* reaction Rh(hfac)(CO)2* → Rh(CO)2* + hfac* on Rh(111) precovered with 7.6 O per nm², 1.57 nm² cell, hfac: hexafluoroacetylacetonate: r2SCAN+rVV10//rev-vdW-DF2 (remark: the same calculation in rev-vdW-DF2 missed its lab check on clean surfaces' barriers; the layer has a lower arrangement that the search missed; the barrier may be too high, as the path starts above the reactants' lowest state; the layer rearranges into a higher form than its reference, and a lower one may exist; the search may have missed a lower arrangement of the layer; the slab's lower magnetic state isn't used) energy of the transition state relative to the gas-phase reactant 0.04 eV, energy of the transition state less that on the clean surface, both relative to the gas 3.41 eV
* elementary step SiH4(ad) → SiH3(ad) + H(ad) on acac-modified Ir(211) (ligand density 1.6 nm⁻²), 1.82 nm² cell, acac: acetylacetonate: rev-vdW-DF2 (remark: this method missed its lab check on clean surfaces' barriers; the layer has a lower arrangement that the search missed; counts from the reactant's rearranged layer; the search may have missed a lower arrangement of the layer; the saddle is mainly another motion than the bond's breaking; further bonds break past the saddle) energy of the transition state relative to the gas-phase reactant 0.19 eV
* CH3CH2I(a) → C2H5(a) + I(a) on Ru(0001) precovered with 1.3 2,4-dimethylpentadienyl/nm², 1.59 nm² cell, dmpd: 2,4-dimethylpentadienyl: RPBE//rev-vdW-DF2 (remark: any barrier to entering the layer is left out; further bonds break past the saddle) energy of the transition state relative to the gas-phase reactant -0.01 eV
* reaction MoH2Cp2* → MoH2(Cp)* + (Cp)* on Mo(110) precovered with 11.4 NH per nm², A = 1.75 nm²: rev-vdW-DF2 (remark: this method missed its lab check on clean surfaces' barriers) energy of the transition state relative to the gas-phase reactant 1.05 eV